Calculated properties

crystal	case	functional	remark	result
a free-standing (112) film of 8 cation layers cut from tetragonal (P42/nmc) ZrO2	indexed on a 3.6 × 3.6 × 5.2 Å cell, with 2 H2O taken up on each face per 37 Å² cell	one-shot HSE06 on r2SCAN+rVV10 orbitals and geometries	this method missed its lab check; it may have no barrier to the lower form; sensitive to the arrangement of H; only metastable; the k-mesh can miss a band edge	ionisation energy (from the bulk band edge, mean of both faces) 7.70 eV
a free-standing (001) film of 4 cation layers cut from monoclinic (P21/c) HfO2	with 2 H2O taken up on each face per 26 Å² cell	r2SCAN+rVV10	not checked against measurements; sensitive to the arrangement of H; the k-mesh can miss a band edge	ionisation energy (mean of both faces) 6.41 eV; electron affinity (mean of both faces) 1.67 eV; calculated band gap (counting any surface states) 4.7 eV